When an As-for-Se substitution (AsSe) in tetragonal CsNa2SbSe4 (#121) (on 1 of 16 sublattice sites) is calculated with DFT (r2SCAN), the cell spin magnetic moment is 1 μB and the highest spin moment of any atom is 0.479 μB. When the (11-20) surface of Co3Cu (R-3m) (4.9 Å film) is calculated with HISS, the calculated band gap is 0.0 eV. We ran DFT-PBEsol on the (100) facet of monoclinic MgSnFeF6 (#5) (7.9-Å-thick slab) and found that its highest spin moment of any atom is 3.421 μB. When tetragonal SrRuIrSi2 (#119) is calculated with DFT-PBEsol, the incompressibility is 111 GPa. We ran DFT (r2SCAN) on a F-for-N substitution (FN) in hexagonal MgTi4InN2 (#187) (on 1 of 8 sublattice sites) and found that its density of electronic states g(E) within roughly 0.4 eV on either side of the Fermi level is 0.560 states/eV per atom. We ran DFT (r2SCAN) on tetragonal La2Sc2BiSb (#107) and found that its density of electronic states g(E) within roughly 0.4 eV on either side of the Fermi level is 1.267 states/eV per atom, its Voigt–Reuss–Hill shear modulus is 32.95 GPa, its aggregate Young's modulus Y (VRH) is 84.18 GPa, its elastic modulus C11 is 97.41 GPa, its elastic modulus C12 is 47.83 GPa and its elastic modulus C13 is 39.63 GPa. When Y6MnAs2 (P-62m) is calculated with hybrid DFT (HSE06), the calculated band gap is 0.0 eV. When orthorhombic LaSmRh4Si4 (#65) is calculated with MACE-MPA-0 (machine-learned potential), the Voigt–Reuss–Hill shear modulus is 65.22 GPa, the aggregate Young's modulus Y (VRH) is 166.4 GPa, the maximum zone-centre vibrational frequency of the computational cell is 351.9 cm⁻¹, the ν_VRH is 0.276, the polycrystalline P-wave velocity is 5.206 km s⁻¹ and the speed of sound (shear waves, polycrystal) is 2.898 km s⁻¹. We ran DFT-PBEsol on monoclinic Ca2AgAu3Si2S8 (#3) and found that its formation energy is -0.8 eV atom⁻¹. When monoclinic Zn5S3Se2 (#5) is calculated with r2SCAN+D4, the mean atomic volume is 21 Å³ per atom. When a neutral Ru antisite on the Al site (RuAl) (next to 8 Al, 4 Co, 1 Cu and 1 Ru) in tetragonal RuCo3CuAl3 (#99) (32-atom simulation cell, with respect to the elemental phases) is calculated with MACE-MPA-0 (machine-learned potential), the ΔE_f is 0.7 eV. We ran r2SCAN+D3(BJ) on monoclinic Ga3S4 (#12) and found that its density of electronic states g(E) within roughly 0.4 eV on either side of the Fermi level is 0.160 states/eV per atom. We ran DFT (r2SCAN) on Re substituting for Sn in stannite Cu2HgSnSe4 (1 in 4) (remark: doubtful: the moment doesn't fit the electron count, so bands are partly filled on this k-mesh) and found that its calculated energy separation between the highest filled and lowest empty states is 0.000 eV. We ran r2SCAN+rVV10 on the (010) surface of K2CaSn2S4 (C2/m) (4.0 Å film) and found that its calculated band gap is 1.6 eV. When the (110) surface of RhZn (Pm-3m) (6.3 Å film) is calculated with r2SCAN+SOC, the vacuum work function is 4.9 eV. When a neutral F interstitial defect (F_i) in orthorhombic CdZnO2 (#65) (supercell size: 32 atoms) is calculated with GAM, the calculated largest energy gap near the Fermi level is 0.734 eV and the calculated energy separation between the highest filled and lowest empty states is 0.000 eV.